First-principles data

DFT (r2SCAN) run on WSi2 (tungsten disilicide) (I4/mmm), interstitial rhenium diffusion finished: magnetic moment of Re (in the lowest state) = 0 μB, relaxation volume (in the lowest state) = 27.5 Å³, shortest Re-Si distance (in the lowest state) = 2.30 Å, shortest Re-W distance (in the lowest state) = 2.53 Å